DFT results

Calculations on ordered Hf0.5Zr0.5 [P-6m2] (biaxially strained by -1.5% in the (0001) plane) with r²SCAN yield a strain perpendicular to the (0001) plane of 1.004 %.
With PBE+D3(BJ), we obtain for ZrMo2ReS8 [P3m1] (biaxially strained by +1.2% in the (0001) plane) a strain perpendicular to the (0001) plane of -0.295 %.
Calculations on PbSiP2 [P3m1] (-0.8% biaxial strain in the (0001) plane) with PBE+D3(BJ) yield a strain perpendicular to the (0001) plane of 0.327 %.
With GGA-PBE, we obtain for ordered Mg0.2Zn0.8O [R3m] (biaxially strained by +4.5% in the (0001) plane) a strain perpendicular to the (0001) plane of -3.194 %.
Calculations on TiCu [P-6m2] (-2.4% biaxial strain in the (0001) plane) with GGA-PBEsol yield a strain perpendicular to the (0001) plane of 1.437 %.
With rVV10, we obtain for TiMoTe4 [P-6m2] (biaxially strained by +1.2% in the (0001) plane) a strain perpendicular to the (0001) plane of -0.818 %.
With GGA-PBEsol, we obtain for ordered In0.4Al0.6N [R3m] (biaxially strained by -1% in the (0001) plane) a strain perpendicular to the (0001) plane of 0.487 %.
With GGA-PBEsol, we obtain for dhcp Al [P63/mmc] (+3% biaxial strain in the (0001) plane) a strain perpendicular to the (0001) plane of -2.837 %.